Computed values

We ran r²SCAN+rVV10 on a single Ru adatom on W(110) and found that its distance to the nearest W atom (at its lowest site) is 2.40 Å, its height above the clean surface's outermost atom (at its lowest site) is 1.80 Å, its Bader charge (at its lowest site) is -0.64 e and its magnitude of its Hirshfeld spin moment (at its lowest site) is 0.00 μB.